DFT results

Q: What does r2SCAN+rVV10 give for Mo2Br7Cl (Cm)?
A: The volume is 26.7 Å3/atom.

Q: What does DFT-PBEsol give for MnFe2Co3 (C2/m) (remark: doubtful)?
A: The electronic DOS in a window of about ±0.2 eV centered on the Fermi energy is 1.062 states/eV per atom.

Task: estimate the HSE06+D3 result for C12H14Cl2N2O8 (P-1).
Answer: maximum first-shell H–neighbour separation r<sub>max</sub> 1.087 Å

Q: What does MS-B86bl give for C<sub>4</sub>H<sub>3</sub>BrN<sub>2</sub> (P2<sub>1</sub>/c, #14) (at 2 GPa)?
A: The orientationally averaged effective hole mass (harmonic average) is 1.652 m_0.

Q: What does DFT (LDA) give for Li<sub>3</sub>LaAs<sub>2</sub> (P-3m1, #164)?
A: The volume is 18.0 Å3/atom.

Task: estimate the rev-vdW-DF2 result for ZrS<sub>3</sub> (Cmcm, #63).
Answer: electron effective mass m* 0.74 m_0

Task: estimate the PBEsol+DMFT result for WIrCoCu (F-43m, #216) (at 4 GPa).
Answer: largest screened d-shell local moment in the paramagnetic phase 0.641 Bohr magnetons, largest instantaneous d-shell magnetic moment 1.531 Bohr magnetons and ratio of the quasiparticle effective mass to the band mass 1.734

Q: What does DFT-r2SCAN give for Mg<sub>5</sub>Zr<sub>4</sub> (I4/mmm, #139) (+1% biaxial strain in the (110) plane)?
A: The unit-cell edge length a is 9.812 Å, the lattice parameter c is 4.297 Å, the theoretical density is 3.905 g/cm3, the average nearest-neighbour interatomic distance is 3.101 Å, the shortest Zr–neighbor distance in the first coordination shell is 3.083 Å and the maximum first-shell Zr–neighbour separation r<sub>max</sub> is 3.330 Å.